Computed values

* (100) ordered InTe0.5S0.5 surface (Pmn21), 6.3 Å film: PW91 (remark: doubtful: it includes the strain energy of another functional's geometry) γ_surf 0.41 J/m2
* (100) ordered Hf0.5Zr0.5O2 surface (Pmmn), 3.5 Å film: DFT (LDA) γ_surf 1.21 J/m2
* WMoN (I41md): SevenNet-l3i5 (machine-learned potential) formation enthalpy -0.19 eV atom⁻¹
* gamma-indium monoselenide (R3m): r²SCAN+D3(BJ) computed electronic band gap 0.70 eV; vs experimental value: band gap 1.25 eV (γ, single crystal, 298 K, PL peak energy, exfoliated multilayer flake about 20 nm thick, photoluminescence)
* (11-20) BeZnO2 surface (P3m1), 7.4 Å film: optB86b-vdW (remark: doubtful: it includes the strain energy of another functional's geometry) γ_surf 0.86 J/m2
* sodium bismuth sulfide (NaBiS2) (R-3m): PET-OMat-S (machine-learned potential) cell volume per atom 24.4 Å3/atom
* (100) TaWN2 surface (Imm2), 5.8 Å film: DFT (r2SCAN) mean density of states in a window of roughly ±0.2 eV centred on EF 0.578 states/eV per atom
* ordered Sn0.25Si0.75 (R3m): GFN1-xTB (tight binding) cell volume per atom 24.1 Å3/atom
* 2H-tungsten ditelluride (P63/mmc), 2D slab, 1 layer: rVV10 electron effective mass m* 0.32 m₀
* SiSn (Cm), neutral Si-on-Sn antisite (site 3 of 5), 30-atom cell: LAK mean density of states in a window of roughly ±0.4 eV centred on EF 0.040 states/eV per atom
* B2SbAs (R3m), neutral V_B (next to 3 As and 1 Sb), 32-atom cell: DFT (r2SCAN) computed widest gap in the density of states around EF 0.454 eV, computed energy gap between occupied and unoccupied states 0.000 eV
* Bi2Sb4Te9 (P1), As substituting for Te (site 3 of 9), 1 in 18: r²SCAN+D3(BJ) computed widest gap in the density of states around EF 0.423 eV, computed energy gap between occupied and unoccupied states 0.000 eV
* PbSi2N4 (I-42d), Al substituting for Pb, 1 in 4: DFT-PBEsol computed widest gap in the density of states around EF 0.978 eV, computed energy gap between occupied and unoccupied states 0.000 eV
* NbPdSi (Pnma), Ni_Pd, 12.5% Ni: DFT-PBEsol lattice parameter a 6.376 Å, unit-cell edge length b 3.736 Å, cell length c 7.366 Å, ⟨d⟩ from the doped site to its 4 NNs 2.352 Å, relative change in mean atomic volume -1.282 %
* VMn3O8 (R-3m), 2D slab, 1 layer: DFT-PBE E_vac − EF 6.68 eV
* WV3O8 (Pmmm): DFT-PBE lattice parameter a 2.865 Å, unit-cell edge length b 6.574 Å, cell length c 6.665 Å, density 6.146 g cm⁻³, mean nearest-neighbor separation 1.945 Å, mean interatomic distance between vanadium and its 6 nearest neighbouring atoms 1.963 Å
* NaLuS2 (R-3m), As substituting for S, 1 in 14: DFT-PBEsol total spin magnetic moment of the cell 0.998 Bohr magnetons, max. atomic spin moment ms 0.254 Bohr magnetons
* Fe2Si (P-3m1), (10-10) surface, 6.7 Å film: DFT-PBEsol mean nearest-neighbor separation 2.345 Å, slab thickness between the outermost nuclei 5.549 Å, shortest interatomic distance d_min 2.319 Å
* C40 TaSi2 (P6222), (0001) surface, 8.8 Å film: DFT-PBE E_vac − EF 4.22 eV; vs experimental value: TaSi2 (P6222): work function 4.71 eV (298 K)
* Cd2Zn3S3Se2 (R3m): Stillinger-Weber (force field) lowest zone-center optical phonon frequency (negative if imaginary) 46.07 cm^-1
* (010) ScCu2InO4 surface (C2/m), 6.5 Å film: MACE-MPA-0+D3(BJ) (machine-learned potential) γ_surf 1.21 J/m2
* Ga5AlP2NAs3 (Pm): GFN1-xTB (tight binding) polycrystalline shear wave velocity 2.749 km/s, θD from the mean sound velocity 330.0 K
* (001) C54 titanium disilicide surface (Fddd), 6.4 Å film: DFT-PBE E_vac − EF 3.78 eV; vs experimental value: TiSi2 (Fddd): work function 4 eV
* (110) TaMo surface (Pm-3m), 4.5 Å film: DFT-PBEsol mean density of states in a window of roughly ±0.2 eV centred on EF 1.323 states/eV per atom